Simulation summary

Q: What does transition-state theory on rev-vdW-DF2//r2SCAN+rVV10 (no better than guessing on published processes) give for the initial uptake of bis(ethylcyclopentadienyl)ruthenium after the inhibitor benzotriazole (100 Pa; a layer with a one-molecule gap in each cell wherever it stays) on bare Cu(111) versus methylated amorphous SiO2 (a model of SiOCH), with 2.8 Si-CH3 and 1.4 OH per nm² (precursor at 10 Pa) (remark: this method missed its lab check on sticking probabilities; first steps on ideal surfaces, not a film's selectivity; one patch of a glass that a learned potential made; the slab may have a lower form; this approach missed its lab check on selectivity; uptake on Cu(111) may be too high; uptake on SiOCH may be too high)?
A: The log10 of the uptake selectivity for Cu(111) over SiOCH (ratio of rates) at 250 °C is -7.0 and the log10 of the uptake selectivity for Cu(111) over SiOCH (ratio of rates) at 350 °C is -6.4.